Computed values

r²SCAN run on excess Ir atom in non-crystalline La2Si2O7, q = 0, average of the lowest-energy sites of the cells (remark: this method missed its lab check; a learned potential made the glass) finished: minimum interatomic distance to Ir = 1.93 angstrom
r²SCAN run on excess Ir atom in non-crystalline La2O3, q = +1, average of the lowest-energy sites of the cells (remark: this method missed its lab check; a learned potential made the glass) finished: minimum interatomic distance to Ir = 1.98 angstrom
r²SCAN run on interstitial Ir in amorphous SiBCN containing 8% H, q = +1, average of the lowest-energy sites of the cells (remark: this method missed its lab check; the glass is a bond-switching model; the guest binds to a flaw of the glass in some cells; an electronic state is unsure) finished: minimum interatomic distance to Ir = 2.03 angstrom